Crystal; Symmetry; Functional; Formation energy [eV/atom]
LaRu; Pm-3m; PBEsol; 0.0